Simulation summary

Task: estimate the MACE-MPA-0 (machine-learned potential) result for K2Li2PtO4 (space group C2/m) (under uniaxial strain of +0.5% in the [001] direction).
Answer: energy relative to the unstrained cell 0.074 meV/atom and uniaxial stress, positive in tension 0.373 GPa

Q: What does r2SCAN+rVV10 give for TiNiGe (space group Pnma) (+1.5% biaxial strain in the (001) plane)?
A: The energy relative to the unstrained cell is 5.584 meV/atom and the mean in-plane stress, positive in tension is 4.293 GPa.